Calculated properties

Q: What does optB88-vdW//rev-vdW-DF2 give for AlCl overlayer on Rh(100) (1.16 nm² cell) (remark: not checked against measurements; a forced packing, past saturation)?
A: The mean adsorption energy per adsorbate (negative if bound) (13.8 per nm²) is -2.51 eV.